Simulation summary

## halite-structured ZnO with a cation-site Na occupancy of 4.17% and compensating oxygen vacancies making up 2.08% of the O sublattice, stress-free, one quasi-random Zn46Na2O47 cell
r2SCAN+rVV10 results
remark: this method missed its lab check
relative energy with respect to the wurtzite phase: 107.3 meV per formula unit

## B4 zinc oxide, Rh dopant on a Zn site ($\mathrm{Rh_{Zn}}$), charge 0, spin 3/2, about C3v symmetry, nucleus: Zn with 4 O at 1.96 to 1.98 Å, 3.27 Å from the atom with the most spin, mean of 6 alike
HSE results
remark: the isotropic part lacks core polarization
a$_{iso}$(⁶⁷Zn): -0.84 MHz
⁶⁷Zn dipolar hyperfine coupling T (A∥ = a$_{iso}$ + 2T): -0.19 MHz

## non-crystalline Ga$_2$O$_3$, O atom (bonded to 3 Ga; 3.83 Å from the defect) at an O vacancy holding one H (charge +1; as H on metal; the missing O was bonded to 3 Ga; nearest metals Ga at 2.0 Å, Ga at 2.0 Å, Ga at 2.2 Å, Ga at 3.1 Å and Ga at 3.3 Å)
r²SCAN results
remark: not checked against measurements; a learned potential made the glass; without the cell's charged background, about 0.2 eV higher per unit of positive charge; with the core hole its sign may differ
initial-state O 1s core-level binding energy shift relative to the O average in the defect-free film: 0.51 eV
ΔE$_B$(O 1s, initial state) with respect to the same site in the defect-free cell: 0.33 eV

## gaseous RuCl2(CO)4, name: tetracarbonyldichlororuthenium
binary-encounter-Bethe (BEB) theory on G0W0 levels//ωB97X-D3(BJ) results
remark: not checked against measurements
σ$_{max}$ (total electron-impact ionization): 24.1 Å²
electron energy at which the ionization cross section peaks: 81 eV

## B_1 on clean ZrN(100)
rev-vdW-DF2 results
remark: the same calculation in r2SCAN+rVV10 missed its lab check on barriers; the program warned about an electronic state
lowest hopping diffusion barrier: 2.164 eV

## transfer of one iodine atom from AlI$_3$* to the surface, leaving AlI$_2$*, on Cl-modified Al$_3$Sc(111) (Al/Sc-terminated, 8.6 preadsorbed Cl/nm²), 1.16 nm² cell
RPBE//rev-vdW-DF2 results
remark: the saddle has no imaginary mode on a rigid slab; any barrier to entering the layer is left out
transition-state energy referenced to the vapour-phase reactant: 2.09 eV

## coherent epitaxial film of Al$_{0.25}$Ga$_{0.75}$N on the (0001) surface of GaN, N atom (bonded to 4 Ga at 1.93 to 1.97 Å; 3.2 Å from the defect's centre; 6.1 Å into the GaN from the interface at the N face (000-1) of GaN) at an N vacancy (charge +1; 6.2 Å into the GaN from the interface at the N face (000-1) of GaN) in a stack
HSE06 ΔSCF results
remark: atoms' shifts narrowly missed their lab check; one small model of the interface; the alloy is an ordered stand-in
N 1s binding energy shift with respect to the same atom without the defect: 0.41 eV

## α-cristobalite SiO2(101) with 4.9 single silanols per nm², etch step (*O)2(*S)SiF + H(g) → (*O)2SiHF + *S• (H• breaking the Si-S back bond, from the Si side; S in place of one of the site's O neighbours), 1.63 nm² cell
HSE06-D3(BJ)//r2SCAN+rVV10 with a ωB97M-V cluster correction results
remark: not checked against measurements
adsorption energy ΔE$_{ads}$ of the unreacted species (more negative = more strongly bound): 0.01 eV
E$_{rxn}$ (product minus isolated reactants): 0.33 eV

## Fe interstitial near the Si(001) interface with Si$_4$O$_5$N$_2$, 0.2 Å into the Si from interface 2, bonded to 1 N + 4 Si at charge +2, bonded to 1 N + 5 Si at charge -1
HSE results
remark: one site in one model
net magnetic moment (spin only) in charge state +1: 3 Bohr magnetons
shortest bond distance from the Fe atom, to a neighbouring H, charge state +1: 1.742 Å
IAO charge of the Fe atom, charge state +1: 0.76 e
largest local magnetic moment by Hirshfeld analysis, on Fe, charge state +1: 2.73 Bohr magnetons

## gaseous N-methylmethanimine (MeNCH2), C atom (bonded to 2 H and N), isolated molecule
all-electron r2SCAN ΔSCF on r2SCAN+rVV10 geometries results
ΔBE(C 1s) vs. gas-phase CH$_4$ (reference C bonded to 4 H): 1.02 eV

## amorphous gallium-zinc oxide (1:5 Ga:Zn), O atom (neighbours Zn at 1.89 Å (which has 4 O), Ga at 1.90 Å (5 O), Zn at 1.94 Å (4 O); 3.5 Å from the defect) at an O vacancy (charge 0; the missing O was bonded to 1 Ga and 3 Zn; nearest metals Zn at 1.6 Å, Ga at 1.6 Å, Zn at 2.4 Å, Zn at 2.4 Å and Ga at 3.2 Å), 1 eV broadening, energy scale calibrated to ZnO's measured peak
r2SCAN with a full core hole results
remark: not checked against measurements; a learned potential made the glass
maximum cross-section σ$_{max}$ of the 1st of 4 O K-edge absorption peaks: 0.89 Mb
O K-edge XAS peak cross-section (peak 2 of 4): 0.86 Mb
σ$_{abs}$ at the 3rd of 4 O K-edge peaks: 0.46 Mb
O K-edge NEXAFS peak height (absolute cross section, 4th of 4 peaks): 0.42 Mb

## zinc- and hafnium-codoped wurtzite AlN, with 8.33% and 8.33% of cation sites occupied, respectively, (0001) film at 0% biaxial strain, one quasi-random Al40Zn4Hf4N48 cell, lowest unconstrained path found for polarization reversal in 48 formula units
HSE06 on r2SCAN+rVV10 geometries results
calculated E$_g$ (at the transition state): 3.64 eV